Calculated properties

PBE+U predicts that LiCrF5 (space group P21/c) has a heat of formation of -2.86 eV atom⁻¹.

PBE predicts that Ga7Sb2As5 (space group R3m) has a heat of formation of -0.27 eV atom⁻¹.

PBEsol gives Y2ZnSe4 spinel a heat of formation of -1.50 eV atom⁻¹.

revPBE predicts that MgCdSSe (space group Pmm2) has a heat of formation of -0.99 eV atom⁻¹.